Simulation summary

Compound & Space group & Case & Theory & Remark & Result & experiment \\
\hline
SnPbBr$_{4}$ & R-3m & - & r2SCAN+rVV10 & - & shear modulus (Hill average) 6.84 GPa; Young's modulus (Hill average) 18.05 GPa; elastic constant C11 30.92 GPa; elastic constant C12 13.53 GPa; elastic constant C13 11.75 GPa & - \\
Cd6Hg2MgZnTe10 & Pm & +2% biaxial strain in the (001) plane & PET-MAD-S 1.6 (machine-learned potential) & - & volume 35.2 Å³ per atom & - \\
In2Ga2Al3As7 & I-4m2 & on the lattice of In2Ga2Al3P7 & DFT-PBE & - & hole mass (harmonic mean over directions) 0.175 m_e & - \\
Cd1 Cl4 Mg1 & - & sheet, under an in-plane biaxial strain of -0.75% & DFT-PBEsol & - & energy relative to the unstrained cell 0.896 meV/atom; mean in-plane stress, positive in tension -0.346 N/m & - \\
Al$_{5}$Co$_{2}$ & C2/m & +2.4% (100) biaxial strain & DFT (LDA) & - & calculated band gap 0.00 eV & - \\
WTaC$_{2}$ & P4/mmm & -0.75% (001) biaxial strain & PET-OMAD-S (machine-learned potential) & - & energy relative to the unstrained cell 2.825 meV/atom; mean in-plane stress, positive in tension -5.786 GPa & - \\
SnCdO$_{3}$ & C2/m & - & DFT-PBEsol & - & lattice constant a 13.94 Å; lattice constant b 3.290 Å; lattice constant c 6.314 Å; density 6.638 g/cm³; mean distance to the nearest neighbour 2.050 Å; β of the conventional cell 105.3 ° & SnCdO3 (perovskite type, Pnma): density = 7.615 g/cm³ (X-ray cell volume) \\
NaTi2CAs & P4mm & -3.6% uniaxial strain along [100], other dimensions held & RPBE & doubtful & density of states within about 0.2 eV of the Fermi level 0.483 states/eV per atom & - \\